DFT results

Within r²SCAN+rVV10, an InGaO3(10-12)/SnTe(110) stack is found to have an ideal work of separation of 0.97 J/m², a d_min (film–substrate) of 2.09 Å and an interface dipole Δ of 0.95 eV.
a TmIn3(110)/BaCu2Se2(001) stack was studied in r²SCAN+rVV10, where its d_min (film–substrate) equals 2.60 Å and its interface dipole Δ equals -1.38 eV.
Ta2Si on Si(111), with segregated Mo was studied in r2SCAN, where its energy per unit interface area equals 1.20 J/m².
a MgO(100)/cubic CdS(100) stack was studied in r²SCAN+rVV10, where its ideal work of separation equals 0.65 J/m², its d_min (film–substrate) equals 2.33 Å and its interface dipole Δ equals -0.67 eV.
Within r²SCAN+rVV10, an AgGaS2(101)/Te(10-10) stack is found to have an ideal work of separation of 0.46 J/m², a d_min (film–substrate) of 2.81 Å and an interface dipole Δ of 0.58 eV.
ZrNi2Ga on Si(001) was studied in r2SCAN, where its energy per unit interface area equals 0.22 J/m².
a Ca4Bi2O(001)/Mg2NF(001) stack was studied in r²SCAN+rVV10, where its ideal work of separation equals 0.65 J/m², its d_min (film–substrate) equals 2.47 Å and its interface dipole Δ equals 1.08 eV.
Si(111) contacted by Ni3Si, with Ti segregation was studied in r2SCAN, where its energy per unit interface area equals 0.13 J/m².